Computed values

Within r²SCAN, Ir₆Sc₅Y (Cmmm) is found to have a Bader partial charge averaged over Y sites of 1.66 e, a Bader partial charge averaged over Sc sites of 1.64 e and a Bader partial charge averaged over Ir sites of -1.64 e.

Within r²SCAN, RuCrTaTi (P4mm) is found to have a Bader partial charge averaged over Ti sites of 1.24 e, a Bader partial charge averaged over Ta sites of 0.68 e, a Bader partial charge averaged over Cr sites of -0.49 e and a Bader partial charge averaged over Ru sites of -1.44 e.

Within r²SCAN, GaAgMg₂Ba (I4mm) is found to have a Bader partial charge averaged over Ba sites of 1.20 e, a Bader partial charge averaged over Mg sites of 1.30 e, a Bader partial charge averaged over Ag sites of -1.69 e and a Bader partial charge averaged over Ga sites of -2.11 e.

SnCrTlBr₆ (P312) was studied in r2SCAN+U+rVV10, where its Bader partial charge averaged over Tl sites equals 0.73 e, its Bader partial charge averaged over Cr sites equals 1.50 e, its Bader partial charge averaged over Sn sites equals 1.21 e and its Bader partial charge averaged over Br sites equals -0.57 e.

TiMn12 (P-4m2) was studied in r²SCAN, where its Bader partial charge averaged over Ti sites equals 1.20 e and its Bader partial charge averaged over Mn sites equals -0.10 e.

Within r²SCAN, HgLi₄ (I4/m) is found to have a Bader partial charge averaged over Li sites of 0.84 e and a Bader partial charge averaged over Hg sites of -3.37 e.

Within r²SCAN, Ga₃IrMg₂ (P6₃/mmc) is found to have a Bader partial charge averaged over Mg sites of 1.61 e, a Bader partial charge averaged over Ir sites of -2.21 e and a Bader partial charge averaged over Ga sites of -0.34 e.

Within r2SCAN+U, Rb2BaNp2O7 (I4/mmm) is found to have a Bader partial charge averaged over Rb sites of 0.85 e, a Bader partial charge averaged over Ba sites of 1.60 e, a Bader partial charge averaged over Np sites of 2.66 e and a Bader partial charge averaged over O sites of -1.23 e.